DFT results

Within LAK on r²SCAN geometries, an O atom (bonded to 2 In and 2 Zn; 3.82 Å from the defect) at an O vacancy holding one H (charge -1; as H on metal; the missing O was bonded to 1 In and 3 Zn; nearest metals Zn at 1.5 Å, Zn at 1.9 Å, In at 2.2 Å, Zn at 2.7 Å and Zn at 2.9 Å) in amorphous In-Zn oxide (In:Zn = 1:3) (remark: such values missed their lab check; a learned potential made the glass; it may ionize in a larger cell; metals trap two of the electrons, and in HSE06 such forms are almost never as stable as charge +1) is found to have a ¹⁷O quadrupolar coupling constant C_Q of 1.35 MHz.

Within r2SCAN, an O atom (bonded to 2 In and 1 Zn; 2.98 Å from the defect) at an O vacancy holding one H (charge -1; as H on metal; the missing O was bonded to 3 In; nearest metals In at 1.7 Å, In at 2.3 Å, In at 2.5 Å, In at 3.0 Å and In at 3.0 Å) in amorphous InZnO_x (In/Zn = 2/1) (remark: such values missed their lab check; a learned potential made the glass; the structure isn't a minimum in HSE06; it may ionize in a larger cell; metals trap two of the electrons, and in HSE06 such forms are almost never as stable as charge +1) is found to have a ¹⁷O quadrupolar coupling constant C_Q of 4.54 MHz and a ηQ of 0.73.

Within r2SCAN, an O atom (bonded to 1 In, 1 Ga and 1 Zn; 3.29 Å from the defect) at an O vacancy (charge 0; the missing O was bonded to 1 In, 1 Ga and 1 Zn; nearest metals Ga at 1.6 Å, Zn at 1.6 Å, In at 1.9 Å, Ga at 3.5 Å and Ga at 3.6 Å) in amorphous phase of InGaZnO₄ (3 K/ps quench) (remark: such values missed their lab check; a learned potential made the glass) is found to have a ¹⁷O quadrupolar coupling constant C_Q of 5.02 MHz and a ηQ of 0.89.

An O atom (bonded to 2 In and 2 Ga; 3.44 Å from the defect) at an O vacancy with one H 2.6 Å away (charge -1; as H on metal; the missing O was bonded to 2 In and 1 Ga; the metals nearest to the vacant site are In at 1.4 Å, In at 1.9 Å, Ga at 2.2 Å, In at 3.4 Å and In at 3.4 Å) in amorphous In-Ga oxide (In:Ga = 2:1) was studied in LAK on r²SCAN geometries (remark: such values missed their lab check; a learned potential made the glass; metals trap two of the electrons, and in HSE06 such forms are almost never as stable as charge +1), where its ¹⁷O quadrupolar coupling constant C_Q equals 1.49 MHz.

An O atom (bonded to 2 Ga and 1 Zn; to 1 In, 2 Ga and 1 Zn without the defect; 3.63 Å from the defect) at an O vacancy (charge +2; the missing O was bonded to 2 Ga and 1 Zn; nearest metals Ga at 1.6 Å, Ga at 2.4 Å, Zn at 2.7 Å, Ga at 3.0 Å and Ga at 3.5 Å) in amorphous phase of In-Ga-Zn-O with 1:4:1 cation stoichiometry was studied in HSE06 on r²SCAN geometries (remark: such values missed their lab check; a learned potential made the glass; includes a lasting rearrangement of the glass), where its ¹⁷O quadrupolar coupling constant C_Q equals 5.08 MHz.

Within HSE06 on r²SCAN geometries, an O atom (bonded to 3 In and 1 Ga at 1.85 to 2.26 Å) in amorphous InGaO_x (In/Ga = 1/5) (defect-free, quenched sample 3) (remark: such values missed their lab check; a learned potential made the glass) is found to have a ¹⁷O quadrupolar coupling constant C_Q of -1.80 MHz.

An O atom (bonded to 2 In and 2 Ga; 2.40 Å from the defect) at an O vacancy (charge 0; the missing O was bonded to 1 In, 2 Ga and 1 Zn; nearest metals Ga at 1.8 Å, In at 1.8 Å, Zn at 2.5 Å, Ga at 2.5 Å and Ga at 3.5 Å) in amorphous phase of In-Ga-Zn-O with 3:2:1 cation stoichiometry was studied in r2SCAN (remark: such values missed their lab check; a learned potential made the glass), where its ¹⁷O quadrupolar coupling constant C_Q equals -3.45 MHz and its ηQ equals 0.31.

An O atom (bonded to 3 Ga; 3.09 Å from the defect) (the higher in coupling of 2 such) at interstitial H (charge -1; as a hydroxyl; nearest metals Ga at 2.4 Å, Ga at 2.5 Å, Ga at 2.7 Å, Ga at 2.9 Å and Ga at 3.2 Å) in a-Ga₂O₃ was studied in LAK on r²SCAN geometries (remark: such values missed their lab check; a learned potential made the glass; metals trap two of the electrons; includes a lasting rearrangement of the glass), where its ¹⁷O quadrupolar coupling constant C_Q equals 5.50 MHz.

Within LAK on r²SCAN geometries, an O atom (bonded to 2 Ga and 1 Zn; 2.43 Å from the defect) at interstitial H (charge -1; as H on metal; nearest metals Zn at 1.6 Å, Ga at 1.7 Å, Ga at 3.5 Å, In at 3.5 Å and In at 3.6 Å) in amorphous phase of In-Ga-Zn-O with 1:1:2 cation stoichiometry (remark: such values missed their lab check; a learned potential made the glass; usually not the lowest form at this charge) is found to have a ¹⁷O quadrupolar coupling constant C_Q of 5.14 MHz.

Within r2SCAN, an O atom (bonded to 1 In and 2 Ga; 2.85 Å from the defect) at an O vacancy (charge 0; the missing O was bonded to 3 In and 1 Ga; nearest metals Ga at 1.6 Å, In at 2.1 Å, In at 2.6 Å, In at 2.6 Å and Ga at 3.6 Å) in amorphous InGaO_x (In/Ga = 1/1) (remark: such values missed their lab check; a learned potential made the glass) is found to have a ¹⁷O quadrupolar coupling constant C_Q of 6.14 MHz and a ηQ of 0.32.

Within LAK on r²SCAN geometries, an O atom (bonded to 4 In; to 3 In without the defect; 3.95 Å from the defect) at interstitial H (charge -1; as a hydroxyl; nearest metals In at 2.4 Å, In at 2.7 Å, In at 2.7 Å, In at 3.0 Å and Ga at 3.2 Å) in amorphous phase of In-Ga-Zn-O with 3:1:1 cation stoichiometry (remark: such values missed their lab check; a learned potential made the glass; the structure isn't a minimum in HSE06; it may ionize in a larger cell; metals trap two of the electrons, and in HSE06 such forms are almost never as stable as charge +1; the sign means little, as η is near 1) is found to have a ¹⁷O quadrupolar coupling constant C_Q of 2.79 MHz.

An O atom (bonded to 1 Ga and 2 Zn; to 2 Ga and 2 Zn without the defect; 1.90 Å from the defect) at an O vacancy (charge +2; the missing O was bonded to 2 Ga and 1 Zn; nearest metals Ga at 1.9 Å, Zn at 2.0 Å, Ga at 2.7 Å, Ga at 3.3 Å and Zn at 3.4 Å) in amorphous Ga-Zn oxide (Ga:Zn = 1:1) was studied in LAK on r²SCAN geometries (remark: such values missed their lab check; a learned potential made the glass), where its ¹⁷O quadrupolar coupling constant C_Q equals 2.63 MHz.

Within LAK on r²SCAN geometries, an O atom (bonded to 1 In and 2 Ga; 2.59 Å from the defect) at interstitial H (charge -1; as H on metal; nearest metals Ga at 1.7 Å, Zn at 1.8 Å, Ga at 2.7 Å, Ga at 3.1 Å and In at 3.2 Å) in amorphous In-Ga-Zn oxide (In:Ga:Zn = 2:3:1) (remark: such values missed their lab check; a learned potential made the glass; usually not the lowest form at this charge) is found to have a ¹⁷O quadrupolar coupling constant C_Q of 4.65 MHz.

An O atom (bonded to 2 In and 2 Ga; 3.12 Å from the defect) at an O vacancy holding two H (charge +2; as one H on metal and a hydroxyl; the missing O was bonded to 2 In and 1 Ga; nearest metals Ga at 1.9 Å, In at 2.7 Å, Ga at 3.0 Å, Ga at 3.2 Å and In at 3.4 Å) in amorphous InGaO_x (In/Ga = 1/2) was studied in LAK on r²SCAN geometries (remark: such values missed their lab check; a learned potential made the glass), where its ¹⁷O quadrupolar coupling constant C_Q equals 2.96 MHz.

An O atom (bonded to 1 Ga and 3 Zn; 3.39 Å from the defect) at an O vacancy (charge 0; the missing O was bonded to 3 Ga; nearest metals Ga at 1.4 Å, Ga at 2.2 Å, Ga at 2.8 Å, Zn at 3.3 Å and Ga at 3.3 Å) in amorphous GaZnO_x (Ga/Zn = 2/1) was studied in LAK on r²SCAN geometries (remark: such values missed their lab check; a learned potential made the glass), where its ¹⁷O quadrupolar coupling constant C_Q equals -2.08 MHz.

Within HSE06 on r²SCAN geometries, an O atom (bonded to 4 Zn; 3.78 Å from the defect) at interstitial H (charge +1; as a hydroxyl; nearest metals Zn at 2.2 Å, Zn at 2.4 Å, Zn at 2.5 Å, Zn at 2.6 Å and Zn at 3.0 Å) in amorphous InZnO_x (In/Zn = 1/5) (remark: such values missed their lab check; a learned potential made the glass; includes a lasting rearrangement of the glass) is found to have a ¹⁷O quadrupolar coupling constant C_Q of 0.92 MHz.

Within r2SCAN, an O atom (bonded to 1 In and 2 Zn; 2.71 Å from the defect) at an O vacancy holding one H (charge -1; as H on metal; the missing O was bonded to 3 In and 1 Ga; nearest metals In at 2.0 Å, Ga at 2.1 Å, In at 2.2 Å, In at 2.2 Å and Zn at 3.3 Å) in amorphous In-Ga-Zn oxide (In:Ga:Zn = 3:1:2) (remark: such values missed their lab check; a learned potential made the glass; it may ionize in a larger cell; metals trap two of the electrons, and in HSE06 such forms are almost never as stable as charge +1) is found to have a ¹⁷O quadrupolar coupling constant C_Q of 4.10 MHz and a ηQ of 0.47.

An O atom (of a hydroxyl; neighbours In at 2.24 Å (which has 6 O), In at 2.37 Å (6 O), In at 2.46 Å (6 O); H at 0.971 Å; 0.97 Å from the defect) at interstitial H (charge +1; as a hydroxyl; nearest metals In at 2.7 Å, Zn at 2.7 Å, In at 2.8 Å, In at 2.9 Å and In at 3.2 Å) in amorphous InZnO_x (In/Zn = 5/1) was studied in LAK on r²SCAN geometries (remark: such values missed their lab check; a learned potential made the glass; includes a lasting rearrangement of the glass), where its ¹⁷O quadrupolar coupling constant C_Q equals -7.07 MHz and its ηQ equals 0.29.

Within HSE06 on r²SCAN geometries, an O atom (bonded to 1 In, 1 Ga and 1 Zn; 3.24 Å from the defect) at an O vacancy (charge +2; the missing O was bonded to 1 In and 2 Ga; nearest metals In at 2.4 Å, Ga at 2.4 Å, Zn at 2.7 Å, Zn at 2.8 Å and Zn at 3.0 Å) in amorphous phase of In-Ga-Zn-O with 1:2:1 cation stoichiometry (remark: such values missed their lab check; a learned potential made the glass) is found to have a ¹⁷O quadrupolar coupling constant C_Q of -4.00 MHz.

An O atom (bonded to 4 In; 2.93 Å from the defect) at interstitial H (charge -1; as H on metal; nearest metals In at 1.8 Å, In at 2.7 Å, Zn at 2.9 Å, In at 2.9 Å and Zn at 3.5 Å) in amorphous In-Zn oxide (In:Zn = 1:1) was studied in HSE06 on r²SCAN geometries (remark: such values missed their lab check; a learned potential made the glass; the structure isn't a minimum in HSE06; usually not the lowest form at this charge), where its ¹⁷O quadrupolar coupling constant C_Q equals 1.95 MHz.

Within r2SCAN, an O atom (bonded to 1 In, 1 Ga and 1 Zn; 2.90 Å from the defect) at an O vacancy (charge 0; the missing O was bonded to 1 In, 1 Ga and 2 Zn; nearest metals Zn at 1.6 Å, Zn at 1.7 Å, In at 2.2 Å, Ga at 2.4 Å and Zn at 2.8 Å) in amorphous In-Ga-Zn oxide (In:Ga:Zn = 1:3:6) (remark: such values missed their lab check; a learned potential made the glass) is found to have a ¹⁷O quadrupolar coupling constant C_Q of 5.56 MHz and a ηQ of 0.30.

Within r2SCAN, an O atom (bonded to 2 In and 1 Ga at 1.93 to 2.07 Å) in amorphous InGaO_x (In/Ga = 3/1) (defect-free, quenched sample 5) (remark: such values missed their lab check; a learned potential made the glass) is found to have a ¹⁷O quadrupolar coupling constant C_Q of 3.64 MHz and a ηQ of 0.17.

An O atom (bonded to 2 In and 1 Ga; 2.68 Å from the defect) at interstitial H (charge -1; as a hydroxyl; nearest metals In at 2.5 Å, In at 2.6 Å, In at 2.6 Å, Ga at 2.7 Å and Zn at 3.0 Å) in amorphous phase of In-Ga-Zn-O with 5:1:3 cation stoichiometry was studied in LAK on r²SCAN geometries (remark: such values missed their lab check; a learned potential made the glass; it may ionize in a larger cell; metals trap two of the electrons, and in HSE06 such forms are almost never as stable as charge +1), where its ¹⁷O quadrupolar coupling constant C_Q equals 4.46 MHz.

Within r2SCAN, an O atom (bonded to 3 In and 1 Zn; 3.85 Å from the defect) at an O vacancy with one H 4.2 Å away (charge -1; as H on metal; the missing O was bonded to 1 In and 2 Ga; the metals nearest to the vacant site are Zn at 1.7 Å, In at 1.8 Å, In at 2.3 Å, In at 2.4 Å and Ga at 3.5 Å) in amorphous In-Ga-Zn oxide (In:Ga:Zn = 4:1:1) (remark: such values missed their lab check; a learned potential made the glass; metals trap two of the electrons, and in HSE06 such forms are almost never as stable as charge +1) is found to have a ¹⁷O quadrupolar coupling constant C_Q of -2.17 MHz and a ηQ of 0.72.

An O atom (bonded to 3 Ga and 1 Zn at 1.88 to 2.33 Å) in amorphous GaZnO_x (Ga/Zn = 5/1) (defect-free, quenched sample 4) was studied in r2SCAN (remark: such values missed their lab check; a learned potential made the glass), where its ¹⁷O quadrupolar coupling constant C_Q equals 3.65 MHz and its ηQ equals 0.44.